DFT results

compound & space group & system & functional & result \\
\hline
CdMgSSe & P3m1 & - & DFT (PBE) & calculated direct gap E$_{g}$,dir 1.388 eV \\
molybdenum monoarsenide (MoAs) & I4$_{1}$md & (001) biaxial strain, ε = +1% & DFT (PBEsol) & strain perpendicular to the (001) plane -1.119 % \\